Q: What does r2SCAN give for Cr₂C (P3̄1m, no. 162)?
A: The free-carrier plasma frequency is 0.98 eV, the root-mean-square Fermi velocity is 1.31 ×10⁵ m/s, the product of resistivity and mean free path is 72.4 ×10⁻¹⁶ Ω m², the min. plasma freq. is 0.93 eV, the maximum plasma frequency is 1.00 eV and the resistivity × MFP along the best axis is 71.1 ×10⁻¹⁶ Ω m².

Task: estimate the r2SCAN result for AuIrS₂ (P2/c, no. 13).
Answer: zz component of the S electric-field-gradient tensor in its principal axis system -2.59 ×10²¹ V/m², asymmetry parameter of the electric field gradient at S 0.81, size of the S NMR quadrupolar coupling C_Q 4.34 MHz and highest nuclear quadrupole resonance frequency of sulfur 2.40 MHz

Task: estimate the r2SCAN+rVV10 result for Ba₄RhI₂Cl (P2/m, no. 10).
Answer: average Bader charge of Ba 1.17 e, average Bader charge of Rh -2.00 e, average Bader charge of I -0.88 e and average Bader charge of Cl -0.92 e

Task: estimate the r2SCAN result for KLiMnO2 (C2/m).
Answer: magnetic ordering temperature in the mean-field approximation 798 K, θ_CW -782 K, magnon band width 84 meV and spin-wave velocity along the fastest direction 29 km/s

Task: estimate the r2SCAN result for CuGe2As3 (Cc).
Answer: Fermi-level density of states 0.028 per eV per atom

Q: What does r2SCAN give for CdGa4P4S (R3m)?
A: The P 3p-band center vs. VBM (occupied states) is -2.91 eV, the S 3p orbital occupancy per atom is 5.0 and the S 3p-band center vs. VBM (occupied states) is -3.03 eV.

Q: What does r2SCAN + SOC give for SnSbS₂Cl (P2₁/m, no. 11)?
A: The r²SCAN bandgap including SOC is 1.21 eV.

Q: What does r2SCAN give for ZrTi2TaN4 (P2/m)?
A: The size of the Ta NMR quadrupolar coupling C_Q is 167 MHz and the highest nuclear quadrupole resonance frequency of tantalum is 32.8 MHz.